Simulation summary

Q: What does DFT (r2SCAN) give for ZrCrSi2 [Immm]?
A: The formation energy is -0.57 eV per atom.

Task: estimate the DFT (r2SCAN) result for YbRh6P4 [P-6].
Answer: formation energy -0.95 eV per atom

Q: What does DFT (r2SCAN) give for ScHfInAl [P4mm]?
A: The formation energy is -0.42 eV per atom.

Q: What does DFT (r2SCAN) give for FeNi3P2 [Ibam]?
A: The formation energy is -0.41 eV per atom.

Q: What does r2SCAN+U give for Pb2PuO5 [C2/m]?
A: The formation energy is -1.98 eV per atom.

Q: What does DFT (r2SCAN) give for Ti4Au2In5 [P2/m]?
A: The formation energy is -0.29 eV per atom.

Q: What does DFT (r2SCAN) give for Ba7H12F2 [P-6]?
A: The formation energy is -1.09 eV per atom.

Task: estimate the DFT (r2SCAN) result for NiPd12Al3 [P4/mmm].
Answer: formation energy -0.44 eV per atom

Task: estimate the r2SCAN+U+rVV10 result for NaLi2VBr6 [R3].
Answer: formation energy -1.44 eV per atom

Task: estimate the DFT (r2SCAN) result for ordered VW0.2Mo0.8 [P4/mmm].
Answer: formation energy -0.12 eV per atom

Task: estimate the DFT (r2SCAN) result for dicalcium aluminosilicate [P-421m].
Answer: formation energy -3.30 eV per atom
When it is measured, the formation enthalpy is -3986 kJ/mol (gehlenite, 298 K).

Task: estimate the r2SCAN+rVV10 result for C14H18N2O3S [P-1].
Answer: formation energy -0.24 eV per atom